Calculated properties

| crystal | system | functional | remark | free surface segregation energy E_seg (bulk Cu substitutional reference, most stable site on either fracture surface, exothermic negative) [eV] |
|---|---|---|---|---|
| Ti dopant at the fcc-Cu Σ27[11̄0](115) STGB | solute coverage of one atom per 1.00 nm² | r²SCAN | not checked against measurements | -0.16 |